Calculated properties

Ca2Zn7In (C222), Li substituting for Zn (Li_Zn) (site 3 of 5), 1 in 21 by PET-MAD-S 1.6 (machine-learned potential) => substitution energy -0.11 eV
zinc-blende cadmium selenide, Bi substituting for Cd (Bi_Cd), 1 in 16 by r2SCAN+D4 (remark: doubtful: it includes the strain energy of another functional's geometry) => substitution energy 2.46 eV
CaPdSi (P2_1/c), Co substituting for Pd (Co_Pd), 1 in 8 by DFT (r2SCAN) => substitution energy 1.41 eV
Rb2NaTlF6 (Fm-3m), In substituting for Tl, 1 in 4 by optB88-vdW (remark: doubtful: it includes the strain energy of another functional's geometry) => substitution energy -3.08 eV
SrCa2As2 (P-3m1), Mg substituting for Ca (Mg_Ca), 1 in 12 by DFT (r2SCAN) => substitution energy 0.82 eV
rubidium chloride (R3m), Br substituting for Cl (Br_Cl) (site 2 of 2), 1 in 14 by MACE-MPA-0 (machine-learned potential) => substitution energy 0.34 eV
SrPt3P (C2/m), La substituting for Sr (La_Sr), 1 in 6 by hybrid DFT (HSE06) (remark: doubtful: the cells may differ in a second way, such as a distortion that only some of them made, so their differences needn't come from the stated change) => substitution energy -1.45 eV
ScAgGa (P63/mmc), Hf substituting for Sc, 1 in 12 by SevenNet-l3i5 (machine-learned potential) => substitution energy 0.56 eV
BaAg2SnSe3Te (P1), In substituting for Sn (In_Sn), 1 in 4 by r2SCAN+rVV10 (remark: doubtful: it includes the strain energy of another functional's geometry) => substitution energy -0.35 eV
Fr2PtCl6 (Fm-3m), Br substituting for Cl (Br_Cl), 1 in 24 by DFT (PBEsol) => substitution energy 0.20 eV
ilmenite-type zinc metastannate, Se substituting for Sn (Se_Sn), 1 in 8 by r2SCAN+rVV10 => substitution energy 4.70 eV
ZrNb2MoS8 (P3m1), Ta substituting for Nb (Ta_Nb) (site 1 of 2), 1 in 6 by SevenNet-l3i5 (machine-learned potential) (remark: doubtful: it includes the strain energy of another functional's geometry) => substitution energy -0.11 eV
TiV3In2C2 (P3m1), Zr substituting for Ti (Zr_Ti), 1 in 4 by mBEEF (remark: doubtful: it includes the strain energy of another functional's geometry) => substitution energy 0.37 eV
CdZnSeTe (I2_12_12_1), P substituting for Se (P_Se) (site 2 of 2), 1 in 8 by DFT (LDA) => substitution energy 1.61 eV
ZrInTe (P4/nmm), Se substituting for Te (Se_Te), 1 in 8 by r2SCAN+SOC => substitution energy -0.48 eV
MgZn2SSe2 (Imm2), As substituting for Se (As_Se) (next to 4 Zn), 1 in 10 by MACE-MPA-0 (machine-learned potential) => substitution energy 1.59 eV
zinc aluminate spinel (Fd-3m), Nb substituting for Zn (Nb_Zn), 1 in 8 by DFT (PBEsol) => substitution energy 3.85 eV
Sr3Ti2RuO9 (P-3m1), Ba substituting for Sr (Ba_Sr) (site 2 of 2), 1 in 6 by SCAN+rVV10 (remark: doubtful: it includes the strain energy of another functional's geometry) => substitution energy 0.19 eV
Y5Sn3 (P6_3/mcm), As substituting for Sn (As_Sn), 1 in 12 by DFT (LDA) (remark: doubtful: it includes the strain energy of another functional's geometry) => substitution energy -0.93 eV
Zr2TiMo3N6 (P312), S substituting for N (S_N), 1 in 18 by DFT (LDA) (remark: doubtful: it includes the strain energy of another functional's geometry) => substitution energy 2.06 eV
Ti2WMoC3 (P1), Hf substituting for Ti (Hf_Ti) (site 2 of 2), 1 in 8 by BEEF-vdW (remark: doubtful: it includes the strain energy of another functional's geometry) => substitution energy 0.16 eV
ε-Fe3Ge, Ru substituting for Ge (Ru_Ge), 1 in 6 by DFT (r2SCAN) => substitution energy 1.54 eV
ordered Hg0.25Zn0.75Te (Pmn2_1), Ga substituting for Hg (Ga_Hg), 1 in 4 by PET-OMAD-S (machine-learned potential) => substitution energy -0.04 eV
Fr2ScTlBr6 (Fm-3m), Cl substituting for Br (Cl_Br), 1 in 24 by DFT (r2SCAN) => substitution energy -0.38 eV
Zr3Fe2Si3 (Cmcm), Ge substituting for Si (Ge_Si) (next to 2 Fe and 7 Zr), 1 in 18 by DFT (r2SCAN) => substitution energy 0.16 eV
CdI2-type hafnium ditelluride, Zr substituting for Hf (Zr_Hf), 1 in 9 by SOGGA (remark: doubtful: it includes the strain energy of another functional's geometry) => substitution energy -0.22 eV
Hf2Zr2NbS10 (P3m1), P substituting for S (P_S) (site 4 of 10), 1 in 30 by HSE06+D3(BJ) (remark: doubtful: it includes the strain energy of another functional's geometry) => substitution energy 3.20 eV
keatite (silica), Ga substituting for Si (Ga_Si) (site 1 of 2), 1 in 12 by PBEsol+D3(BJ) (remark: doubtful: it includes the strain energy of another functional's geometry) => substitution energy 5.95 eV
Ba6Ag5Ga (C2/m), In substituting for Ag (In_Ag) (site 3 of 3), 1 in 10 by hybrid DFT (HSE06) => substitution energy -0.48 eV
In (I4/mmm), As substituting for In, 1 in 32 by DFT (r2SCAN) => substitution energy 0.41 eV
Ta2Co (I4/mcm), Al substituting for Co (Al_Co), 1 in 8 by BEEF-vdW => substitution energy 0.62 eV
ilmenite-type ZnGeO3 (R-3), Sn substituting for Zn, 1 in 8 by DFT (r2SCAN) => substitution energy 3.09 eV